{"formula": "Zr5LuGe4 (100) surface", "sg": "P4/m, tetragonal", "xc": "the study of adsorption in HSE06 (starting from r2SCAN's structures)", "adsorption energy E_ads of CO calculated with the HSE06 hybrid functional [eV]": -2.877}
{"formula": "AlCuP2S6 (001) surface", "sg": "P2_1, monoclinic", "case": "slab: large", "xc": "the study of adsorption in HSE06 (starting from r2SCAN+rVV10's structures)", "adsorption energy E_ads of CO calculated with the HSE06 hybrid functional [eV]": -0.21}
{"formula": "Pt2La3Si3 (001) surface", "sg": "Cmcm, orthorhombic", "xc": "the study of adsorption in HSE06 (starting from r2SCAN's structures)", "adsorption energy E_ads of CO calculated with the HSE06 hybrid functional [eV]": -2.255}
{"formula": "InNaSb (0001) surface", "sg": "P-3m1, trigonal", "xc": "the study of adsorption in HSE06 (starting from r2SCAN's structures)", "adsorption energy E_ads of CO calculated with the HSE06 hybrid functional [eV]": -0.08}
{"formula": "ZnInGaO4 (indium gallium zinc oxide)", "sg": "P2/m, monoclinic", "case": "(001) face, slab: large", "xc": "the study of adsorption in HSE06 (starting from r2SCAN's structures)", "adsorption energy E_ads of CO calculated with the HSE06 hybrid functional [eV]": -0.02}
{"formula": "Zn2CdTe3 (010) surface", "sg": "Cc, monoclinic", "xc": "the study of adsorption in HSE06 (starting from r2SCAN's structures)", "adsorption energy E_ads of CO calculated with the HSE06 hybrid functional [eV]": -0.16}
{"formula": "MgZr2N3", "sg": "Pnma", "case": "(010) surface", "xc": "the study of adsorption in HSE06 (starting from r2SCAN's structures)", "adsorption energy E_ads of CO calculated with the HSE06 hybrid functional [eV]": -0.584}
{"formula": "TiWB", "sg": "Cmcm", "case": "(010) surface", "xc": "the study of adsorption in HSE06 (starting from r2SCAN's structures)", "remark": "on one of two sides that nearly tie", "adsorption energy E_ads of CO calculated with the HSE06 hybrid functional [eV]": -3.861}
{"formula": "MgZn3O4", "sg": "Cm", "case": "(010) surface", "xc": "the study of adsorption in HSE06 (starting from r2SCAN's structures)", "adsorption energy E_ads of CO calculated with the HSE06 hybrid functional [eV]": -0.44}
{"formula": "MoCl3 (molybdenum trichloride)", "sg": "P-31c, trigonal", "case": "(0001) face", "xc": "the study of adsorption in HSE06 (starting from r2SCAN's structures)", "adsorption energy E_ads of CO calculated with the HSE06 hybrid functional [eV]": 0.00}
{"formula": "CuC3H6S3I (1-11) surface", "sg": "P-1, triclinic", "xc": "the study of adsorption in HSE06 (starting from r2SCAN+rVV10's structures)", "adsorption energy E_ads of CO calculated with the HSE06 hybrid functional [eV]": -0.50}
{"formula": "zinc blende gallium phosphide (110) surface", "xc": "the study of adsorption in HSE06 (starting from r2SCAN's structures)", "adsorption energy E_ads of CO calculated with the HSE06 hybrid functional [eV]": -0.27}